Simulation summary

Formula & Symmetry & System & Functional & Remark & Result \\
\hline
amorphous ternary oxide containing indium and zinc in a mole ratio of 1 to 5 & - & Zn atom (bonded to 4 O; 2.60 Å from the defect) at interstitial H (charge +1; as a hydroxyl; nearest metals Zn at 2.3 Å, Zn at 2.3 Å, Zn at 2.6 Å, Zn at 2.6 Å and Zn at 2.7 Å) & r²SCAN & not checked against measurements; a learned potential made the glass; without the cell's charged background, about 0.2 eV higher per unit of positive charge; with the core hole its sign may differ & Zn 1s binding energy shift without final-state effects, relative to the Zn average in the defect-free film -0.03 eV; defect-induced initial-state shift in the Zn 1s binding energy of the same atom -0.08 eV \\
gaseous Mo(PMe3) & - & name: (trimethylphosphine)molybdenum & CCSD(T)//ωB97X-D3(BJ) & not checked against measurements & anion VDE (anion is a weakly bound complex of fragments) 0.85 eV \\
bixbyite diindium trioxide & - & iridium replacing indium, charge +1, spin 1/2, on the In site with 6 O at a mean 2.18 Å, about Ci symmetry, nucleus: In with 6 O at 2.11 to 2.22 Å, 3.83 Å from the atom with the most spin, mean of 4 alike & HSE & the isotropic part lacks core polarization & smallest-magnitude principal component of the indium-115 hyperfine interaction 7.67 MHz; A(¹¹⁵In) principal value (second largest in magnitude) 7.85 MHz; ¹¹⁵In HFC tensor principal value of greatest magnitude 11.1 MHz \\
atomic H adsorbed on Si-terminated IrSi(011) (axes b < a < c) precovered with 4.4 PF3 per nm² & - & 1.57 nm² cell & r2SCAN+rVV10//rev-vdW-DF2 & the same calculation in rev-vdW-DF2 missed its lab check on clean surfaces & ΔE$_{f}$ (vs. H$_{2}$(g)) -0.39 eV; adsorption energy relative to that on the clean surface (positive = destabilized) 0.14 eV \\
beta-trisilicon tetranitride & - & hydrogen interstitial paired with a silicon antisite on the nitrogen site, on the N site with 3 Si neighbours at a mean 1.74 Å, net spin 1 μB at charge +1 and 0 μB at charge 0 & DD-r2SCAN & one charge is never the lowest (negative U) & (0/+) defect level above the top of the valence band 1.88 eV; (0/+) defect level below the bottom of the conduction band 5.07 eV \\
wurtzite zinc monoxide & - & aluminum replacing zinc paired with silver replacing zinc, charge 0, C1 symmetry & HSE06 at r2SCAN's lattice & - & mean separation of the defect's aluminum atom from 4 neighbouring oxygen atoms 1.780 angstrom \\
the reaction Al(acac)Cl2* → AlCl2* + acac* on Al-terminated Ni2Al3(10-11) & - & acac: acetylacetonate & RPBE//rev-vdW-DF2 & this method puts whole depositions too far uphill & reaction energy at infinite separation of the adsorbed species 0.22 eV \\
amorphous ternary oxide containing indium and zinc in a mole ratio of 2 to 1 & - & O atom (bonded to 3 In and 1 Zn at 1.97 to 2.33 Å), defect-free, quenched sample 7 & r2SCAN with semicore states & such values missed their lab check; a learned potential made the glass & ¹⁷O C_Q 1.01 MHz \\
lone lead atom on a free-standing one-layer 1T-PtS$_{2}$ membrane with one missing S atom in the top face & - & where it lands from above, in a periodic sheet of 47 atoms & r2SCAN+rVV10 & - & top filled electronic level, measured from the vacuum level on the side where the atom sits -5.68 eV; bottom empty electronic level, measured from the vacuum level on the side where the atom sits -5.04 eV \\
SiO2 on Si(110) & - & Si atom (bonded to 2 O at 1.61 to 1.62 Å, 1 S at 2.11 Å and 1 Si at 2.33 Å; bonded to the added S; 1.3 Å into the amorphous SiO2 from the interface) at a Si dangling bond (backed by two O and one Si) with added SH (charge 0; 2.1 Å into the amorphous SiO2 from the interface) in a stack & PBEsol ΔSCF on HSE06 geometries & atoms' shifts narrowly missed their lab check; one small model of the interface; the frozen core made Si's shifts 12% too large in test molecules; includes this model's interface dipole & Si 2p BE shift (zero at the mean line inside defect-free Si) 2.05 eV; initial-state contribution to the Si 2p core-level shift relative to the mean line position inside the defect-free Si 0.98 eV; final-state component of the Si 2p CLS (vs. defect-free Si interior average) 1.07 eV \\
Al vacancy decorated with 2 H atoms near the amorphous Al$_{2}$O$_{3}$/amorphous InGaZnO$_{4}$ interface & - & 1.8 Å into the amorphous Al2O3 from interface 1 & HISS & one site in one model; shallow levels aren't counted & stable charge state at the VBM of amorphous InGaZnO$_{4}$ 1 e; equilibrium charge state at E$_{F}$ = E$_{C}$ in a-InGaZnO$_{4}$ -1 e \\
short-circuited Rh/o-Hf$_{0.5}$Zr$_{0.5}$O$_{2}$/Rh heterostructure (polar Pca2_1 phase, all layers (111)-oriented) & - & 6 cation planes thick, ordered alloy, fcc Rh strained to fit the film, abrupt single-domain model, polarization counted from cubic fluorite, with 1/2 O added for each outermost cation at its top interface, polarized toward the top interface, at the interface that the polarization points away from & r2SCAN+rVV10 & not checked against measurements & distance along the interface normal from the film's last cations to the 1st electrode layer 2.89 angstrom; Δz$_{buckling}$ (first electrode layer) 0.17 angstrom; electrode Bader charge (half nearest the interface) 1.13 e/nm²; average net charge on the film's outermost oxygen atoms from Bader analysis -1.22 e; signed distance from the film's outermost cation plane to its outermost oxygen atom (outward positive) 1.01 angstrom \\
normal Si–O bond near the SiO$_{2}$/SiC interface on the polar faces of the 4H polytype, in interface model 3 & - & 0.2 Å into the amorphous SiO2 from interface 1, the Si face, (0001), of 4H-SiC against SiO2, total charge 0, reaction: Si-O + H2O → Si-OH + H-O & r²SCAN & one path at one site in one model; a route with other bond changes is lower; HSE06 and r2SCAN have different tops; r2SCAN's zero-point terms may not suit the hybrids; only H's modes are counted; not checked against measurements & zero-point energy correction to the forward activation energy, with hydrogen -0.136 eV; ZPE correction to E$_{a}$,fwd with D in place of H -0.096 eV; zero-point energy correction to the reverse barrier for hydrogen -0.116 eV; ΔE$_{ZPE}$,rev (D) -0.082 eV; ZPE(final state) − ZPE(initial state), H isotope -0.020 eV; ZPE correction to ΔE$_{rxn}$ with D in place of H -0.014 eV \\
aqueous cleavage of the Zn-O bond of Zn(OH)(H2O)2-OZn(OH)(H2O)2 (a cluster model of an oxide of In, Ga, Zn or Sn, such as IGZO or ITO) by acetic acid & - & 3 further explicit waters, etchant at 1 mol/L, a path on which the metal first binds the new group & ωB97M-V/SMD//B3LYP-D4 & this method missed its lab check; the metal has fewer neighbors than in many solids, so may react far more easily than its film; the metal may hold too few waters; ωB97M-V's barriers on metals are below measured ones; forms with a further bridge, which can be much lower, were left out & activation free energy at 25 °C (largest rise from the reactants or any earlier minimum) 35.8 kJ/mol; common logarithm of the transition-state theory (TST) rate per bond per second in 1 molar etchant at 25 °C 6.5 \\
hafnium zirconate (HfZrO$_{4}$) & Pc & nitrogen replacing oxygen, on the O site with 2 Hf + 1 Zr neighbours at a mean 2.11 Å, net spin 1 μB at charge +2 and 0 μB at charge +1, in a metastable form at charge +2 & r²SCAN & - & ΔQ (+2/+1) 2.82 amu^½ Å; largest atomic displacement between the +2 and +1 charge states 0.24 angstrom \\
a-In–Ga–Zn–O with cation ratio In:Ga:Zn = 1:4:1 & - & O atom (bonded to 1 In and 2 Ga; 3.57 Å from the defect) at interstitial H (charge -1; as a hydroxyl; nearest metals Zn at 2.4 Å, Ga at 2.5 Å, Zn at 2.6 Å, Ga at 2.6 Å and In at 3.1 Å) & r²SCAN & such values missed their lab check; a learned potential made the glass; metals trap two of the electrons, and in HSE06 such forms are almost never as stable as charge +1; includes a lasting rearrangement of the glass & ¹⁷O C_Q 3.10 MHz; electric field gradient asymmetry parameter 0.37 \\
amorphous In-Ga-Zn oxide (In:Ga:Zn = 1:3:2) & - & O atom (bonded to 1 In, 1 Ga and 2 Zn; 3.32 Å from the defect) at an O vacancy holding one H (charge +1; as H on metal; the missing O was bonded to 2 Ga and 1 Zn; nearest metals Ga at 1.8 Å, Ga at 1.9 Å, Zn at 2.2 Å, Ga at 2.9 Å and Zn at 3.4 Å) & r²SCAN & such values missed their lab check; a learned potential made the glass & ¹⁷O C_Q 3.59 MHz; electric field gradient asymmetry parameter 0.38 \\
SiHCl2 adsorbed on Si-terminated MnP-type RhSi(011) (axes b < a < c) precovered with 4.4 PF3 per nm² & - & 1.58 nm² cell & RPBE//rev-vdW-DF2 & the same calculation in rev-vdW-DF2 missed its lab check on clean surfaces & formation energy (gas-phase references: HCl, SiH$_{4}$, H$_{2}$) 0.07 eV \\
cubic cobalt monosilicide (CoSi) & P2$_{1}$3 & isolated 1.86 nm thick (110) slab, 36 atomic layers, both faces Si-terminated and cut 0.58 Å above the next Co/Si layer, 300 K, current along [001], by projection on atomic spheres & r²SCAN & magnetic here, unlike the bulk, perhaps spuriously; functionals differ widely on its moments & layer-resolved ballistic conductance fraction (layer 31 from the top, Si plane) 0.3 %; ballistic conductance projected onto layer 32 from the top (Co + Si), normalized to the total 2.8 %; layer-resolved ballistic conductance fraction (layer 33 from the top, Co plane) 2.8 %; layer-resolved ballistic conductance fraction (layer 34 from the top, Co plane) 3.1 %; ballistic conductance projected onto layer 35 from the top (Co + Si), normalized to the total 5.5 %; layer-resolved ballistic conductance fraction (layer 36 from the top, Si plane) 1.2 % \\
amorphous Al2O3 on amorphous InGaZn4O7 & - & Ga atom (bonded to 5 O at 1.88 to 2.02 Å; bonded to the added O; 0.3 Å into the amorphous InGaZn4O7 from the interface) at interstitial O (charge -2; 0.6 Å into the amorphous Al2O3 from the interface) in a stack & HSE06 ΔSCF & atoms' shifts narrowly missed their lab check; one small model of the interface; includes a wider rearrangement of the stack & Ga 2p core-level shift relative to the same atom in the defect-free structure -1.10 eV \\
SiH$_{3}$Cl* → SiH$_{2}$Cl* + H* step on Si-terminated NiSi$_{2}$(111) at a CH$_{2}$CHCH$_{2}$ precoverage of 5.2 nm⁻² & - & 1.15 nm² cell & optB88-vdW//rev-vdW-DF2 & not checked against measurements; the surface itself rearranges; the layer has a lower arrangement that the search missed; the search may have missed a lower arrangement of the layer & reaction energy at infinite separation of the adsorbed species -0.59 eV \\
CuAu-I GaAlAs$_{2}$ & - & strontium replacing gallium, an ordered alloy & r2SCAN with HSE06 band edges + a polaron self-interaction correction & may be too deep; this method missed its lab check & (-/0) defect level above the top of the valence band 0.53 eV; (-/0) defect level below the bottom of the conduction band 1.32 eV \\
regular Si-Si bond with added O near the interface of SiO$_{2}$ on relaxed Si$_{0.25}$Ge$_{0.75}$(001) & - & 0.7 Å into the Si0.25Ge0.75 from interface 2 & HISS & one site in one model; one charge is only metastable; its rebonding leaves an atom further out short of a bond; the same calculation in HSE06 missed its lab check & defect transition level (0/-1) above E$_{V}$ of Si$_{0.25}$Ge$_{0.75}$ 2.97 eV; defect transition level (0/-2) above E$_{V}$ of Si$_{0.25}$Ge$_{0.75}$ 2.10 eV; defect transition level (-1/-2) above E$_{V}$ of Si$_{0.25}$Ge$_{0.75}$ 1.22 eV \\
gas-phase conversion of GeH$_{4}$ to GeH$_{3}$NHC(CH$_{3}$)$_{3}$ via protonolysis by (CH$_{3}$)$_{3}$CNH$_{2}$ with release of H$_{2}$ & - & - & ωB97M-V//ωB97X-D3(BJ) & this method missed its lab check on activation energies & enthalpic barrier at 298 K from infinitely separated reactants along the singlet reaction path 194.0 kJ/mol \\